Computed values

* NiLiNa2H6 (Fm-3m), at a pressure of 9 GPa: AM05 density of states within about 0.2 eV of the Fermi level 0.255 states/eV per atom
* Au5Ta (P4/mmm), +1.5% axial strain along [100] at fixed cross-section: r2SCAN density of states within about 0.2 eV of the Fermi level 0.422 states/eV per atom, energy relative to the unstrained cell 2.565 meV/atom, uniaxial stress, positive in tension 3.142 GPa